First-principles data

compound & space group & case & method & integrated spin density summed over all Hf sites [electrons] & integrated spin density summed over all O sites [electrons] & integrated spin density summed over all Sc sites [electrons] & integrated spin density summed over all W sites [electrons] \\
\hline
monoclinic hafnium dioxide & P21/c & pair made of a W-for-Hf substitution and a Sc-for-Hf substitution, +2 charge state, S = 1/2, symmetry close to C1 & PBEsol on HSE06 geometries & -0.04 & 1.05 & -0.01 & 0.00 \\